According to r2SCAN+rVV10, the band of the antisymmetric deformation of CH3 bonded to Si (6 modes per cell) at the reacting site after the step SiHMe3 → SiMe3* + H* on bare Ir(111) (1.0 nm² cell) (remark: such values missed their lab check in r2SCAN+rVV10; the product may have lower forms) has an ω_harm (lowest mode of the band) of 1409 cm^-1 and an ω_harm (highest mode of the band) of 1431 cm^-1. At the r2SCAN+rVV10 level, the band of the C-C stretch of CH bonded to two C and Hf (mixed with the bend of CH bonded to two C and Hf; the higher in wavenumber of 2 such; 2 modes per cell) at the reacting site after the step HfCp(NMe2)3 → Hf(C5H5)(NMe2)2* + NMe2* on clean (100) face of silicon with p(2×2)-ordered buckled dimers (1.2 nm² cell) (remark: the product may have lower forms) shows an ω_harm (lowest mode of the band) of 1383 cm^-1 and an ω_harm (highest mode of the band) of 1391 cm^-1. At the r2SCAN+rVV10 level, the band of the symmetric Ru-C stretch of CH3 bonded to three Ru (3 modes per cell) at the reacting site after the step AlMe2* → AlMe* + Me* (earlier: AlMe3 monomer dissociates at its bond to Me) on clean Ru(0001) surface (1.0 nm² cell) (remark: such values missed their lab check in r2SCAN+rVV10; one Me had left the Al atom beforehand, which the equation doesn't show; the product may have lower forms) shows an ω_harm (lowest mode of the band) of 372 cm^-1 and an ω_harm (highest mode of the band) of 382 cm^-1. According to r2SCAN+rVV10, the band of the O-H stretch of OH bonded to Si (mixed with the O-H stretch of OH bonded to B and Hf; 2 modes per cell) at the reacting site after the step B-O-H* + HfCl4 → B-O-HfCl3* + HCl (earlier: BCl3 binds at O-H and loses Cl as HCl, then H2O replaces the grafted group's Cl with OH, releasing HCl (twice)) on hydroxylated α-cristobalite SiO2(101) (single silanols, 4.9 OH/nm²) (1.6 nm² cell) (remark: such values missed their lab check in r2SCAN+rVV10; the product may have lower forms) has an ω_harm (lowest mode of the band) of 3764 cm^-1 and an ω_harm (highest mode of the band) of 3784 cm^-1. At the r2SCAN+rVV10 level, the band of the wag of CH2 bonded to C and Ru (2 modes per cell) at the reacting site after the step Ru(dmbd)(CO)3 → Ru(dmbd)(CO)2* + CO* (dmbd = 2,3-dimethylbutadiene) on clean W(110) surface (1.1 nm² cell) (remark: such values missed their lab check in r2SCAN+rVV10; the product may have lower forms) shows an ω_harm (lowest mode of the band) of 917 cm^-1 and an ω_harm (highest mode of the band) of 939 cm^-1. According to r2SCAN+rVV10, the band of the umbrella of CH3 bonded to N (mixed with the antisymmetric deformation of CH3 bonded to Si; 2 modes per cell) at the reacting site after the step SiMe3(NMe2) → SiMe3* + NMe2* on adsorbate-free InP(110) (1.5 nm² cell) (remark: the product may have lower forms) has an ω_harm (lowest mode of the band) of 1417 cm^-1 and an ω_harm (highest mode of the band) of 1442 cm^-1. According to r2SCAN+rVV10, the band of the umbrella of CH3 bonded to Si (3 modes per cell) at the reacting site after the step SiMe3(NMe2) → SiMe3* + NMe2* on clean Rh(111) surface (1.0 nm² cell) (remark: such values missed their lab check in r2SCAN+rVV10; the product may have lower forms) has an ω_harm (lowest mode of the band) of 1230 cm^-1 and an ω_harm (highest mode of the band) of 1244 cm^-1. At the r2SCAN+rVV10 level, the band of the O-H stretch of hydrogen-bonded OH bonded to Si (the higher in wavenumber of 2 such; 2 modes per cell) at the reacting site after the step O-H* + Hf(NMe2)4 → O-Hf(NMe2)3* + HNMe2 on β-Si3N4(0001) with 6.0 OH and 6.0 NH per nm² (1.5 nm² cell) (remark: such values missed their lab check in r2SCAN+rVV10; the product may have lower forms) shows an ω_harm (lowest mode of the band) of 3520 cm^-1 and an ω_harm (highest mode of the band) of 3525 cm^-1.